With r²SCAN+rVV10, we obtain for the reaction Si-C + H2O → Si-OH + H-C of one molecule with one Si-C bond in amorphous Si40C44H60 (SiC:H, [H] = 42 at.%) (at one 1.92 Å bond picked for a low transition state, with the attacked Si bonded to 1 H and 3 C, and the leaving C to 4 Si at angles of 82°, 110° and 130° to the bond, with the molecule beside it, before it reacts) (remark: the glass is a bond-switching model) a distance between the attacked Si and the leaving C of 1.92 Å, a r(Si_attacked–O_molecule) of 3.72 Å, a separation between the incoming molecule's O and the transferred H of 0.97 Å and an internuclear distance r from the migrating H to the leaving-group C of 3.59 Å.

Calculations on the reaction O-H* + WCl5 → O-WCl4* + HCl on a-SiO2 with a surface OH coverage of 4.1 per nm² (lateral cell area 1.45 nm², under 10 Pa of gas) with transition-state theory on rev-vdW-DF2//r²SCAN+rVV10 (remark: this method missed its lab check on sticking probabilities; a lower path may exist; one patch of a glass that a learned potential made; the saddle may be that of another motion; the slab has a lower form) yield an Ea(from adsorbed state, 250 °C) in the Arrhenius rate law of 0.59 eV, a log k (base 10, k in s⁻¹) for the surface reaction from the adsorbed state at 250 °C of 8.0, a log10 of the backward rate constant (s⁻¹) at 250 °C of 11.9 and a base-10 logarithm of the reactive sticking coefficient, 250 °C of -1.3.

With HSE06, we obtain for La-doped ferroelectric orthorhombic ZrO2 (Pca2_1, 12.5% of cation sites) with charge-compensating vacancies on 3.12% of the O sites and the dopants successively filling adjacent cation planes perpendicular to the a axis (no applied stress or strain, modeled with a Zr28La4O62 cell) (remark: not checked against measurements; the polar phase is strongly distorted; a more distorted form of the stress-free polar phase is lower) a calculated E_gap (counting any defect levels) of 5.33 eV.

With PBEsol, we obtain for the solute element Ag at the (100)-oriented free surface of Cu (copper) (Fm-3m) ((9 -1 1) vicinal without reconstruction, 11.4 Å wide terraces separated by steps running along [011], Ag–Ag spacing 7.6 Å parallel to the steps, with respect to Ag replacing an outermost-layer Cu atom midway between steps) (remark: not checked against measurements) a site energy for substitution of a step-edge Cu atom of -0.04 eV, an E_site (solute replacing top-layer Cu at the step foot) of 0.20 eV, an energy of the adatom site at the step, with the extra Cu atom at its bulk chemical potential of 0.10 eV and a site energy of the solute adsorbed on the terrace, with a bulk reservoir for the extra copper atom of 0.53 eV.